Calculations on KCsTeCl6 [F-43m] with revPBE+D3 (remark: doubtful: the cell and its end members may not have kept one structure) yield an energy of mixing from Cs2TeCl6 and K2TeCl6 in the Fm-3m structure of 9.879 meV/atom.